* CH2NHC/Ru(10-11) adsorption system: rev-vdW-DF2 shortest C–Ru bond length between adsorbate and surface 2.10 Å, shortest N–Ru bond length between adsorbate and surface 2.17 Å, maximum C-N bond length within the adsorbate 1.48 Å, intramolecular N–H bond length of the adsorbed species 1.03 Å, intramolecular C–H bond length of the adsorbed species 1.10 Å
* conversion of the ring species cyclo[C(CH2CH3)CH2CH2CH2CH2]* to cyclo[C(CH2CH3)CH2CH2CH2CH]* with release of H* onto Ir(111): r2SCAN+rVV10//rev-vdW-DF2 (remark: not checked against measurements) surface reaction energy ΔE, each adsorbate in its own cell -0.59 eV
* perovskite cell of 4 SrTiO3 units with co-substitution of 1 Sr by La and 1 O by N, lowest arrangement found, stress-free, space group P1, pseudocubic axes a ≤ b ≤ c: PBEsol (remark: not checked against measurements; the cell is polar, so this may be a frozen ferroelectric's response; omits the quantum motion that keeps real SrTiO3 non-polar; includes local shifts around the defects) ionic polarisation using formal charges 10.2 μC/cm2
* hydroxyl-covered monoclinic HfO2(-111) with OH densities of 2.3 nm⁻² (terminal) and 2.3 nm⁻² (bridging), surface O atom (bonded to 2 Hf, and to Hf of the adsorbate; accepting an H bond from O; 0.6 Å below the adsorbate-free surface's top heavy atom) beside intact adsorbed HfBr4, coverage 0.76 per nm²: r2SCAN on r2SCAN+rVV10 geometries (remark: at best metastable, as a reacted form is lower; a bond of the surface opens) O Bader charge (ground state) -1.29 e, Bader charge on O in the core-hole state, including the charge of the hole -0.80 e
* 13-cation-layer unsupported (110) slab of anatase TiO2 (space group I41/amd), bare: r2SCAN+rVV10 (remark: not checked against measurements) effective CN in cation plane 7, numbered from the surface inward and averaged over both faces 6.0
* InGaZnO4 (amorphous, low density, 5.53 g/cm³), In atom (with a share of the trapped electrons; neighbours O at 2.11, 2.25 and 2.32 Å; nearest metal Ga at 3.12 Å; 3.23 Å from the defect) at interstitial H (charge -1; as a hydroxyl; nearest metals Ga at 2.3 Å, Ga at 2.4 Å, Ga at 3.0 Å, Ga at 3.0 Å and Ga at 3.1 Å): HSE06 ΔSCF on r2SCAN geometries (remark: not checked against measurements; a learned potential made the glass; metals trap two of the electrons, and in HSE06 such forms are almost never as stable as charge +1; includes a lasting rearrangement of the glass; without the cell's charged background, about 0.2 eV higher per unit of positive charge) XPS chemical shift ΔEb of the In 3d level relative to its mean in the defect-free film -0.47 eV
* clean Cu(111), Cl atom (bonded to Hf, and to Cu of the surface) of intact adsorbed HfCp2Cl2, coverage 1.14 per nm²: RPBE ΔSCF on r2SCAN+rVV10 geometries (remark: its lab check passed, but had no case like this) Cl 2p3/2 binding energy (referenced to the Fermi level, calibrated to one measured line) 198.92 eV
* gaseous SiMe2(SiH3), name: dimethyl(silyl)silicon: ωB97X-D3(BJ) r(Si-C) (center to ligand) 1.881 Å, Si-Si internuclear distance 2.321 Å, C-Si-C angle (at the central atom) 110 degrees, C-Si-Si angle (at the central atom) 113 degrees
* Nb2InC MAX phase, r2SCAN structure: PBEsol Fermi velocity averaged over the Fermi surface 5.13 ×10⁵ m/s
* SiHCl adsorbed on Si-terminated IrSi(011) (axes b < a < c): optB88-vdW//rev-vdW-DF2 (remark: the same calculation in rev-vdW-DF2 missed its lab check) reaction energy to form it from the gases SiH4, HCl and H2 -2.25 eV
* a-Si3N4 with an areal density of 4.3 per nm² for NH2 and 4.3 per nm² for NH, reaction [C6H5S]* + HfCl4 → Cl* + [C6H5S]HfCl3 at a full inhibitor layer of benzenethiol (bound by PhSH + NH2* → C6H5S* + NH3; 3.4 per nm²), less one molecule per cell,, 1.16 nm² cell, gas at 10 Pa: transition-state theory on ωB97M-V//r2SCAN+rVV10 (remark: not checked against measurements; an unconfirmed saddle; its edge-sharing tetrahedra may be unusually reactive; one patch of a glass that a learned potential made; the slab has a lower form; with estimated vibrations) log₁₀ of the net reaction rate per surface site (s⁻¹) at 150 °C, side reactions ignored -9.6, log₁₀ of the net reaction rate per surface site (s⁻¹) at 250 °C, side reactions ignored -5.7, log₁₀ of the net reaction rate per surface site (s⁻¹) at 350 °C, side reactions ignored -4.9
* hydroxylated m-ZrO2(-111) with 4.5 bridging OH/nm², reaction Mo(CO)6 → MoC6O6* (in which its C bonds to the surface's O), 1.33 nm² cell, gas at 10 Pa: transition-state theory on rev-vdW-DF2//r2SCAN+rVV10 (remark: this method missed its lab check on sticking probabilities; with estimated vibrations) decadic logarithm of the rate coefficient in s⁻¹ for reaction out of the adsorbed state at 250 °C 4.4
* Ta (space group Im-3m), substitutional Al: RPBE + defect scattering theory residual resistivity increase per at.% of defects, dilute limit 5.54 μΩ cm per at.%
* the gas-phase dissociative ionization e⁻ + ZrCl(OMe) → Zr(OMe) + Cl⁺ + 2 e⁻: ωB97M-V//ωB97X-D3(BJ) (remark: not checked against measurements; a ground state's spin is unsure) thermochemical onset at 0 K 18.07 eV
* CO adsorbed on bare α-Al2O3(0001), coverage 0.73 per nm², intact: HSE06-D3//r2SCAN+rVV10 adsorption energy (negative if bound) -0.73 eV
* amorphous InZnO_x (In/Zn = 1/3), O atom (bonded to 1 In and 3 Zn; 3.40 Å from the defect) at interstitial H (charge -1; as H on metal; nearest metals Zn at 1.6 Å, Zn at 1.8 Å, Zn at 1.8 Å, Zn at 2.5 Å and Zn at 3.3 Å): LAK on r2SCAN geometries (remark: such values missed their lab check; a learned potential made the glass; usually not the lowest form at this charge) C_Q(¹⁷O) 2.59 MHz
* N vacancy with added O near the interface of SiO2 on Si3N4, 1.1 Å into the amorphous SiO2 from interface 1: HSE06 (remark: one site in one model) net magnetic moment (spin only) in charge state 0 1 μ_B, shortest bond distance from the O atom, to a neighbouring Si, charge state 0 1.611 Å, intrinsic atomic orbital charge, O atom, q = 0 -0.92 e, max. Hirshfeld spin per atom (Si, q = 0) 0.52 μ_B
* polar orthorhombic (Pca21) Hf0.5Zr0.5O2 with Gd on 12.5% of the cation sites and compensating vacancies on 3.12% of the O sites, (001) film at -2% biaxial strain, one quasi-random Hf14Zr14Gd4O62 cell, single domain, axis 1 the long one and 3 along the polarization as counted from fluorite: r2SCAN+rVV10 (remark: not checked against measurements) stiffness tensor element c44 77 GPa, stiffness tensor element c55 75 GPa, stiffness tensor element c66 109 GPa
* cubic Y2O3, Pb replacing Y, on the 8a site with 6 O neighbours at a mean 2.28 Å: DD-RSH-CAM (remark: this method missed its lab check) highest thermodynamically stable charge state 1 e
* reaction H2* + Cl* → HCl* + H* on Rh(111) precovered with 6.0 I per nm², 1.01 nm² cell: RPBE//rev-vdW-DF2 (remark: DFT didn't follow the whole path; it binds differently on the clean surface; the clean surface's value is doubtful) difference in gas-referenced transition-state energy between the covered and clean surfaces (covered − clean) 0.80 eV
* GeH(GeH3)2-GeH3(aq), before any attack on the bond shown by the dash: ωB97M-V/SMD//B3LYP-D4 Wiberg bond order between the central Ge and the leaving Ge 0.99, central Ge atomic charge (IAO) 0.02 e, leaving-germanium IAO charge 0.28 e, highest occupied molecular orbital (HOMO) energy -9.278 eV, LUMO level (possibly a diffuse orbital) 1.232 eV
* NH3 adsorbed on freestanding monolayer h-BN, coverage 0.74 per nm², intact: ωB97M-V//r2SCAN+rVV10 (remark: not checked against measurements) adsorption energy (negative if bound) -0.15 eV
* reaction dmap* → CH3N(CH3)CH2C(CH3)O* + H* on Si-terminated NiSi2(111), dmap: 1-dimethylamino-2-propoxide: r2SCAN+rVV10//rev-vdW-DF2 (remark: the same calculation in rev-vdW-DF2 missed its lab check; the barrier may be too low, as DFT didn't follow the whole path) reaction barrier measured from the adsorbed reactant 1.58 eV
* gas-phase dissociative ionization e⁻ + ZrCl2(NEt2) → ZrCl(NEt2) + Cl⁺ + 2 e⁻: B2GP-PLYP-D3(BJ)//ωB97X-D3(BJ) (remark: not checked against measurements; a ground state's spin is unsure) thermochemical onset at 0 K 18.35 eV
* amorphous 10:1:1 indium-gallium-zinc oxide, O atom (bonded to 4 In; 2.88 Å from the defect) at an O vacancy (charge 0; the missing O was bonded to 2 In and 1 Zn; nearest metals In at 1.7 Å, In at 1.9 Å, Zn at 2.1 Å, In at 3.4 Å and In at 3.5 Å): HSE06 on r2SCAN geometries (remark: such values missed their lab check; a learned potential made the glass; it may ionize in a larger cell) C_Q(¹⁷O) -0.98 MHz
* CHCHC* dissociation into CHC* and CH* on Mo(321): RPBE//rev-vdW-DF2 reaction barrier measured from the adsorbed reactant 1.14 eV
* Lu-substituted rutile TiO2 (12-f.u. supercell, 2 Lu_Ti, 1 oxygen vacancy), lowest arrangement found, stress-free, space group Pm, the ideal rutile cell's axes a ≤ b: r2SCAN+rVV10 (remark: not checked against measurements; the rutile cell can't hold a distortion that may lower it; undoped rutile TiO2 comes out much too soft; includes local shifts around the defects) mean Ti polar displacement ⟨ua⟩ 0.040 Å, average polar displacement of Ti along b 0.040 Å, average c-axis polar displacement of titanium atoms 0.017 Å
* model 2 of an amorphous SiO2 film on amorphous InGaZnO4, O atom (bonded to 2 Si at 1.54 to 1.66 Å with an angle of 160°; 2.4 Å from the defect's centre; 2.8 Å into the amorphous SiO2 from the interface) at an O vacancy (charge +2; 0.4 Å into the amorphous SiO2 from the interface) in a stack: HSE06 ΔSCF (remark: atoms' shifts narrowly missed their lab check; one small model of the interface; includes a wider rearrangement of the stack; includes this model's interface dipole) oxygen 1s binding energy minus its average over the interior of the amorphous InGaZnO4 lacking the defect 4.32 eV
* GaN, P replacing Ga, in its lowest form at each charge: HSE06 (remark: not checked against measurements) lowest principal elastic dipole moment at charge +2 and EF = Ev (positive sign: defect expands the lattice) -9.6 eV, intermediate principal value of the elastic dipole tensor (positive = expansive) for charge state +2, Fermi level at the VBM -4.8 eV, maximum eigenvalue of the elastic dipole tensor Pij for q = +2 and EF = E_VBM (positive = expansive) -4.8 eV
* the aqueous cleavage of the Ge-Sn bond of GeF3-SnH3 (a cluster model of GeSn) by OH⁻, 3 further explicit waters, etchant at 1 mol/L, associative path: ωB97M-V/C-PCM//B3LYP-D4 (remark: this method missed its lab check) Gibbs free energy of the reactant complex relative to the separated reactants at 25 °C 40.2 kJ/mol, relative Gibbs energy of intermediate 1 (adduct, 25 °C, separated reactants = 0) -72.4 kJ/mol, Gibbs energy of the second transition state relative to the separated reactants (Ge-O forms and Ge-Sn breaks, 25 °C) 24.9 kJ/mol, ΔG(IM2) relative to isolated reactants (bond cleaved, new group on central atom, T = 25 °C) 11.8 kJ/mol, free energy of the H-transfer transition state TS3 relative to the isolated reactants at 25 °C 26.9 kJ/mol, INT3 free energy at 25 °C referenced to infinitely separated reactants (after bond scission, with a new group on the reaction center) 23.3 kJ/mol
* isolated system of one neutral boron atom and one neutral potassium atom, lowest electronic state found: scalar-relativistic r2SCAN splitting between the two lowest-energy electron configurations found (R = 0.5 Å) 0.03 eV, splitting between the two lowest-energy electron configurations found (R = 0.6 Å) 0.19 eV, splitting between the two lowest-energy electron configurations found (R = 2 Å) 0.98 eV, splitting between the two lowest-energy electron configurations found (R = 2.2 Å) 0.48 eV
* unsupported 8-cation-layer (110) slab cleaved from ferroelectric o-Hf0.5Zr0.5O2 (Pca21), polar axis c, Hf and Zr in alternate planes, bare: r2SCAN+rVV10 (remark: the same calculation in HSE06 missed its lab check; the k-mesh can miss a band edge) mean bulk-based ionization potential (IP) of the top and bottom surfaces 6.16 eV